Computed values

## AgAsS (Pnma)
r2SCAN results
F_vib(50 K): 28 meV/atom
F_vib(100 K): 22 meV/atom
F_vib(200 K): -3 meV/atom
F_vib(298 K): -39 meV/atom
F_vib(600 K): -191 meV/atom
F_vib(1000 K): -452 meV/atom

## kesterite AgCuZnSnSe4, T = 300 K
r2SCAN+rVV10 results
phonon frequency below which 50% of the heat is carried: 22 cm-1
phonon frequency below which 90% of the heat is carried: 77 cm-1

## ZrCoSi (Pnma)
r2SCAN results
Zr root mean square displacement (1D RMSD) at 298 K: 0.063 Å
Co root mean square displacement (1D RMSD) at 298 K: 0.066 Å
Si root mean square displacement (1D RMSD) at 298 K: 0.066 Å

## 1T-PtS2, T = 600 K
r2SCAN+rVV10 results
median v_g of heat-carrying phonons along the κ_max direction: 2.7 km s⁻¹
median lifetime of the phonons responsible for heat conduction along the easiest heat-flow direction: 21 ps